Q: What does r2SCANh give for Bi$_{2}$O$_{2}$S [Pnnm, #58]?
A: The calculated band gap is 1.70 eV.

Q: What does GFN1-xTB (tight binding) give for M-carbon (C)?
A: The lowest optical phonon at the zone centre (negative if imaginary) is 467.0 cm⁻¹.

Q: What does MS-PBEl give for epsilon-SnCu$_{3}$ [Pmmn, #59]?
A: The density of states within about 0.2 eV of the Fermi level is 0.264 states/eV per atom.

Q: What does MS-PBEl give for TiHf$_{2}$S$_{4}$Se$_{2}$ [Cm, #8] (+1% biaxial strain in the (001) plane, other dimensions held)?
A: The calculated smallest direct gap is 0.672 eV.

Q: What does HSE give for Ni$_{4}$PdMn [F$\bar{4}$3m, #216] (spins tetrahedral)?
A: The calculated band gap is 0.00 eV.

Task: estimate the mBEEF result for PtSnO$_{4}$ [Cmmm, #65] (-0.75% biaxial strain in the (100) plane).
Answer: energy relative to the unstrained cell 3.218 meV/atom and mean in-plane stress, positive in tension -4.799 GPa

Task: estimate the DFT-LDA result for Cd$_{2}$Pt$_{3}$Fe [P4/mmm, #123] (on the lattice of FePt3Zn2).
Answer: calculated band gap 0.00 eV

Q: What does DSH give for RhLiS$_{2}$ [R$\bar{3}$m, #166]?
A: The calculated smallest direct gap is 2.361 eV.

Task: estimate the PBEsol+SOC result for Gd$_{4}$Rb$_{3}$CsO$_{8}$ [R$\bar{3}$m, #166].
Answer: largest spin moment on one atom 6.730 μB and largest orbital moment on one atom, in size 0.020 μB

Task: estimate the GGA-PBEsol result for Cu$_{3}$LiNa$_{2}$C$_{6}$ [R32, #155].
Answer: extinction coefficient at 193 nm 0.548

Q: What does DD-RSH-CAM give for In$_{2}$HfF$_{8}$ [C2/m, #12]?
A: The calculated band gap is 6.84 eV.

Task: estimate the GGA-PBEsol result for RuCrP [Pnma, #62].
Answer: largest spin moment on one atom 2.347 μB

Task: estimate the HSE result for CaHF [P$\bar{4}$3m, #215].
Answer: calculated band gap 5.03 eV

Q: What does DFT-LDA give for GaNiRhMn [Pmmm, #47] (remark: without LO-TO splitting)?
A: The top optical phonon is 276 cm⁻¹.

Q: What does WC give for Ag$_{6}$Au$_{2}$As [Immm, #71]?
A: The density of states within about 0.2 eV of the Fermi level is 0.301 states/eV per atom.

Task: estimate the rev-vdW-DF2 result for Cu2V2Se3S3 [Pm] (+1.5% uniaxial strain along [001]).
Answer: volume 17.9 Å³ per atom